Simulation summary

PtAl2 in Fm-3m, S trapped at a vacancy of Pt, S next to 8 Al, including the vacancy's formation, S taken from S2 gas, removed Pt referred to the pure element by RPBE on rescaled r²SCAN geometries (remark: not checked against measurements) -> solution energy E_sol excluding zero-point energy 0.90 eV, heat of solution with the ZPE correction calculated in r2SCAN 0.90 eV
molybdenum phosphide (MoP) in P6̄m2, Sn at an interstitial site by RPBE on r²SCAN geometries (remark: not checked against measurements; it pushes an atom of P off its site) -> Sn defect formation energy (reference: elemental bulk Sn) 7.29 eV
Ta₂AlC in P6₃/mmc, Bi at the Al position by PBEsol on r²SCAN geometries (remark: not checked against measurements; may not be converged with the cell's size) -> defect formation energy of dissolved Bi, chemical potentials fixed by bulk Bi and bulk Al 1.76 eV
excess Re atom in non-crystalline Ta₂N, relaxed from the largest voids, site-averaged by r²SCAN (remark: not checked against measurements; a learned potential made the glass) -> solution energy with respect to elemental bulk Re 0.67 eV
Ti3SiC2 in P63/mmc, interstitial Mo by RPBE on r²SCAN geometries (remark: not checked against measurements) -> Mo defect formation energy (reference: elemental bulk Mo) 2.11 eV
MgAl₂O₄ in non-crystalline form, one He atom, site of lowest insertion energy in one supercell, nearest atom of the unperturbed glass 2.4 Å from its center, tightest contact He–O 2.46 Å by r²SCAN+rVV10 (remark: not checked against measurements; a learned potential made the glass) -> incorporation energy E_inc (free-gas reference, negative means bound) 0.27 eV, ZPE term in the dissolution energy 0.06 eV
Ti₂AlN in P6₃/mmc, Cd at the Al position by PBEsol on r²SCAN geometries (remark: not checked against measurements) -> defect formation energy of dissolved Cd, chemical potentials fixed by bulk Cd and bulk Al 0.84 eV
cobalt disilicide (CoSi₂) in Fm3̄m, In at the Co position, chemical potentials bounded by the elemental phases or spontaneous vacancy formation, competing compounds not considered by PBEsol on r²SCAN geometries (remark: not checked against measurements) -> dissolution energy of In from bulk In (Co-rich) 4.17 eV, dissolution energy of In from bulk In (Si-rich) 2.43 eV
Ta4N3 in I4/mmm, interstitial Sb, vacancy-ordered rock-salt structure by PBEsol on r²SCAN geometries (remark: not checked against measurements) -> Sb defect formation energy (reference: elemental bulk Sb) 7.75 eV
osmium (Os) in P6₃/mmc, Cr substitutional by PBEsol on r²SCAN geometries (remark: not checked against measurements) -> Cr defect formation energy (reference: elemental bulk Cr) -0.22 eV
MgSiO₃ in non-crystalline form, one Ar atom, site of lowest insertion energy in one supercell, nearest atom of the unperturbed glass 2.27 Å from its center, tightest contact Ar–O 2.66 Å by r²SCAN+rVV10 (remark: not checked against measurements; a learned potential made the glass) -> incorporation energy E_inc (free-gas reference, negative means bound) 0.69 eV, ZPE term in the dissolution energy 0.03 eV
zirconium disilicide (ZrSi₂) in Cmcm, bound C–vacancy pair, with the vacancy on the Si site,, lowest of the inequivalent Si sites, C coordinated by 2 Si, vacancy formation included, C from CH₄ releasing H₂, removed Si referenced to the pure element by PBEsol on rescaled r²SCAN geometries (remark: not checked against measurements) -> solution energy E_sol excluding zero-point energy 3.60 eV, heat of solution with the ZPE correction calculated in r2SCAN 3.01 eV
rhodium aluminide (RhAl) in Pm3̄m, Ru at the Rh position, chemical potentials bounded by the elemental phases or spontaneous vacancy formation, competing compounds not considered by r²SCAN (remark: not checked against measurements) -> dissolution energy of Ru from bulk Ru (Rh-rich) 0.10 eV, dissolution energy of Ru from bulk Ru (Al-rich) -1.68 eV
IrO2 in P42/mnm, Cr on Ir's site by RPBE on r²SCAN geometries (remark: not checked against measurements) -> defect formation energy of dissolved Cr, chemical potentials fixed by bulk Cr and bulk Ir -3.44 eV
TiSi in Pnma, Re on Ti's site by optB86b-vdW on r²SCAN geometries (remark: not checked against measurements) -> defect formation energy of dissolved Re, chemical potentials fixed by bulk Re and bulk Ti 1.81 eV
zirconium diboride (ZrB₂) in P6/mmm, Pt at the Zr position by r²SCAN (remark: not checked against measurements; may not be converged with the cell's size) -> defect formation energy of dissolved Pt, chemical potentials fixed by bulk Pt and bulk Zr 5.56 eV